[DFT (r2SCAN)] GaSbO4 (space group Cmmm): square root of the a-axis mean-square displacement of O at 298 K = 0.071 Å, root mean square displacement (RMSD) of O along the crystallographic b axis at 298 K = 0.076 Å, rms displacement of O along c at 298 K = 0.060 Å
[r2SCAN+U+rVV10] CoMn3O8 (space group R-3m, rhombohedral), T = 300 K: lattice thermal conductivity along the a axis within a single 100 nm grain = 72 W/(m K), b-axis lattice thermal conductivity of a single 100 nm grain = 72 W/(m K), lattice thermal conductivity along the c axis within a single 100 nm grain = 2.6 W/(m K)
[DFT (r2SCAN)] LaYS3 (lanthanum yttrium sulfide) (space group P21/m, monoclinic), T = 300 K: lattice thermal conductivity along the a axis within a single 100 nm grain = 0.96 W/(m K), b-axis lattice thermal conductivity of a single 100 nm grain = 2.2 W/(m K), lattice thermal conductivity along the c axis within a single 100 nm grain = 1.1 W/(m K)
[DFT (r2SCAN)] (H3O)2KAlF6 (space group Pa-3, cubic): per-axis rms displacement of K atoms from equilibrium at 0 K = 0.061 Å, per-axis rms displacement of Al atoms from equilibrium at 0 K = 0.049 Å, per-axis rms displacement of O atoms from equilibrium at 0 K = 0.073 Å, per-axis rms displacement of H atoms from equilibrium at 0 K = 0.127 Å, per-axis rms displacement of F atoms from equilibrium at 0 K = 0.069 Å
[r2SCAN+rVV10] 6R-lead iodide (space group R-3m, rhombohedral), T = 300 K: lattice thermal conductivity along the a axis within a single 100 nm grain = 0.79 W/(m K), b-axis lattice thermal conductivity of a single 100 nm grain = 0.79 W/(m K), lattice thermal conductivity along the c axis within a single 100 nm grain = 0.36 W/(m K)
[r2SCAN with spin–orbit coupling] MgBe2Se3 (space group Cc, monoclinic), electron carriers: Seebeck coefficient (1e+18 cm⁻³ doping, 600 K) = -480 μV/K, Seebeck coefficient (1e+19 cm⁻³ doping, 600 K) = -288 μV/K, Seebeck coefficient (1e+20 cm⁻³ doping, 600 K) = -141 μV/K
[DFT (r2SCAN)] Al10Ge2O19 (space group Cmc21): square root of the a-axis mean-square displacement of O at 298 K = 0.070 Å, root mean square displacement (RMSD) of O along the crystallographic b axis at 298 K = 0.081 Å, rms displacement of O along c at 298 K = 0.077 Å
[r2SCAN+U] ZnFeIrO6 (space group P-31c, trigonal): energy above the ground-state hull = 120 meV atom⁻¹, density = 7.11 g/cm3, ΔEf with SOC = -1.111 eV/atom